First-principles data

cubic W2ZnO4 (Fd-3m, No. 227) (-2.25% biaxial strain parallel to (111), zero out-of-plane strain) was studied in r²SCAN, where its mean NN distance equals 1.902 Å, its minimum first-shell distance around W equals 2.094 Å and its longest W bond length in the first coordination shell equals 2.094 Å.

Within r²SCAN, rhombohedral ordered Na0.5Cs0.5CaCl3 (R3, No. 146) (in the unit cell of NaSr2CsCl6) is found to have a mean NN distance of 2.869 Å and an average distance from the Ca site to its 6 nearest neighbors of 2.804 Å.

trigonal SnCdS2 (P-3m1, No. 164) (in the unit cell of SnHgS2) was studied in r²SCAN, where its mean NN distance equals 2.853 Å and its average distance from the Cd site to its 12 nearest neighbors equals 3.713 Å.

trigonal ordered Ba0.5Sr0.5CaOS (P3m1, No. 156) (in the unit cell of BaSrCd2O2S2) was studied in r²SCAN, where its mean NN distance equals 2.341 Å and its average Ca-site bond length (first coordination sphere) equals 2.101 Å.

Within r²SCAN, orthorhombic InGa2N2As (Imm2, No. 44) (+1.5% biaxial strain parallel to (001), zero out-of-plane strain) is found to have a mean NN distance of 2.125 Å, a minimum first-shell distance around As of 2.387 Å and a longest As bond length in the first coordination shell of 2.577 Å.

Within r²SCAN, Sn2Ge7Si3 (P3m1) (+1.5% shear strain between [1-100] and [11-20]) is found to have a mean NN distance of 2.453 Å, a minimum first-shell distance around Si of 2.362 Å and a longest Si bond length in the first coordination shell of 2.543 Å.

monoclinic BiAlTe3 (P21/m, No. 11) (in the unit cell of BiSbTe3) was studied in GGA-PBEsol, where its mean NN distance equals 2.913 Å and its average distance from the Al site to its 6 nearest neighbors equals 2.890 Å.

hexagonal RbVI3 (P63/mmc, No. 194) (in the unit cell of CsVI3) was studied in HSE06, where its mean NN distance equals 3.125 Å and its average distance from the Rb site to its 12 nearest neighbors equals 4.223 Å.

Within r²SCAN, tetragonal Sr2K2NiO2S2 (I4/mmm, No. 139) (in the unit cell of Sr2K2NiO2Se2) is found to have a mean NN distance of 2.631 Å and an average distance from the S site to its 9 nearest neighbors of 3.203 Å.

Within r²SCAN, monoclinic Ba2Ga2O5 (C2/m, No. 12) (in the unit cell of Ba2In2O5) is found to have a mean NN distance of 2.088 Å and an average distance from the Ga site to its 5 nearest neighbors of 2.065 Å.

trigonal MnHfN2 (P3m1, No. 156) (in the unit cell of ZnHfN2) was studied in r²SCAN, where its mean NN distance equals 2.036 Å and its average distance from the Mn site to its 4 nearest neighbors equals 2.104 Å.

Within r²SCAN, tetragonal BaScAl (P4/nmm, No. 129) (in the unit cell of BaScSn) is found to have a mean NN distance of 3.215 Å and an average distance from the Al site to its 4 nearest neighbors of 2.946 Å.

Within r²SCAN, trigonal TaNi2As2 (P-3m1, No. 164) (in the unit cell of HfNi2As2) is found to have a mean NN distance of 2.378 Å and an average distance from the Ta site to its 12 nearest neighbors of 2.830 Å.

AuInS2 (Pmn21) (on the lattice of AgInS2) was studied in r²SCAN, where its mean NN distance equals 2.429 Å and its average distance from the Au site to its 4 nearest neighbors equals 2.629 Å.

Within r²SCAN, tetragonal Al4NPAs2 (P-4m2, No. 115) (in the unit cell of Ga4NPAs2) is found to have a mean NN distance of 2.266 Å and an average Al-site bond length (first coordination sphere) of 2.282 Å.

hexagonal-diamond Ge (P63/mmc) (+3% shear strain between [0001] and [11-20]) was studied in r²SCAN, where its mean NN distance equals 2.444 Å, its minimum first-shell distance around Ge equals 2.444 Å and its longest Ge bond length in the first coordination shell equals 2.470 Å.